Simulation summary

1. gas-phase dissociative ionization e⁻ + BBr3(NCMe) → BBr3 + MeCN⁺ + 2 e⁻, NCMe: acetonitrile: CCSD(T)//ωB97X-D3(BJ) (remark: not checked against measurements) thermochemical reaction threshold ΔE(0 K) 12.59 eV
2. gas-phase dissociative ionization e⁻ + SiEt(NMe2)2 → Si(NMe2)2 + C2H5⁺ + 2 e⁻: PBE0-D3(BJ)//ωB97X-D3(BJ) (remark: not checked against measurements) thermochemical reaction threshold ΔE(0 K) 9.83 eV
3. gas-phase EI fragmentation pathway TaH2F2 + e⁻ → TaH2F + F⁺ + 2e⁻: B2GP-PLYP-D3(BJ)//ωB97X-D3(BJ) (remark: not checked against measurements) thermochemical reaction threshold ΔE(0 K) 24.05 eV
4. gas-phase negative ion formation via e⁻ + RuHF3 → RuHF2⁻ + F: r²SCAN-D4//ωB97X-D3(BJ) (remark: not checked against measurements; a ground state's spin is unsure) thermochemical reaction threshold ΔE(0 K) 1.48 eV
5. gas-phase ion-pair formation e⁻ + MoCl(NMe2) → MoCl⁺ + NMe2⁻ + e⁻: CCSD(T)//ωB97X-D3(BJ) (remark: not checked against measurements) thermochemical reaction threshold ΔE(0 K) 10.79 eV
6. polar dissociation of an isolated Zn(OAc)2 molecule to Zn(OAc)⁺ and OAc⁻ by electron impact: B2GP-PLYP-D3(BJ)//ωB97X-D3(BJ) (remark: not checked against measurements) thermochemical reaction threshold ΔE(0 K) 9.21 eV
7. gas-phase dissociative electron attachment e⁻ + Si(NMe2)3(OEt) → Si(NMe2)2(OEt) + NMe2⁻: r²SCAN-D4//ωB97X-D3(BJ) (remark: not checked against measurements) thermochemical reaction threshold ΔE(0 K) 3.48 eV
8. gas-phase dissociative electron attachment e⁻ + Zr(OiPr)4 → Zr(OiPr)3⁻ + OiPr: B2GP-PLYP-D3(BJ)//ωB97X-D3(BJ) (remark: not checked against measurements) thermochemical reaction threshold ΔE(0 K) 4.76 eV
9. the gas-phase dissociative electron attachment e⁻ + NiCl2(cod) → NiCl2⁻ + cod, cod: 1,5-cyclooctadiene: ωB97M-V//ωB97X-D3(BJ) (remark: not checked against measurements) thermochemical reaction threshold ΔE(0 K) -1.69 eV
10. reaction CH3CF3(g) + e⁻ → CF3⁻(g) + CH3⁺(g) + e⁻, parent molecule: 1,1,1-trifluoroethane: B2GP-PLYP-D3(BJ)//ωB97X-D3(BJ) (remark: not checked against measurements) thermochemical reaction threshold ΔE(0 K) 12.38 eV
11. gas-phase EI fragmentation pathway BFCl + e⁻ → BCl + F⁺ + 2e⁻: PBE0-D3(BJ)//ωB97X-D3(BJ) (remark: not checked against measurements) thermochemical reaction threshold ΔE(0 K) 23.01 eV
12. the gas-phase ion-pair formation e⁻ + CF2I → CF2⁺ + I⁻ + e⁻: ωB97M-V//ωB97X-D3(BJ) (remark: not checked against measurements) thermochemical reaction threshold ΔE(0 K) 9.10 eV
13. gas-phase ion-pair formation e⁻ + GeMe3(SiCl3) → GeMe2(SiCl3)⁺ + CH3⁻ + e⁻: r²SCAN-D4//ωB97X-D3(BJ) (remark: not checked against measurements) thermochemical reaction threshold ΔE(0 K) 10.13 eV
14. ion-pair production in the gas phase (e + IrOI2 → IrOI⁺ + I⁻ + e): PBE0-D3(BJ)//ωB97X-D3(BJ) (remark: not checked against measurements; a ground state's spin is unsure) thermochemical reaction threshold ΔE(0 K) 8.64 eV
15. the gas-phase dissociative ionization e⁻ + FeF(CO) → Fe(CO)⁺ + F + 2 e⁻: r²SCAN-D4//ωB97X-D3(BJ) (remark: not checked against measurements) thermochemical reaction threshold ΔE(0 K) 12.81 eV
16. the gas-phase dissociative electron attachment e⁻ + P(SH)3 → P(SH)2 + SH⁻: ωB97M-V//ωB97X-D3(BJ) (remark: not checked against measurements) thermochemical reaction threshold ΔE(0 K) 0.36 eV